compound; case; theory; remark; shortest Re-Re distance in the cluster [Å]; distance to the nearest surface N atom [Å]; sum of the Bader charges of the cluster atoms [e]; Σm_Hirshfeld over the cluster atoms (spin only) [Bohr magnetons]; E_adh (vs. isolated cluster at its as-adsorbed geometry, positive if bound) [eV]
Re_3 on clean β-Si3N4(0001); energetically best arrangement flat on the substrate; r2SCAN+rVV10; the surface is metastable, as it has a lower form; 2.34; 1.95; 1.31; 0.9; 13.31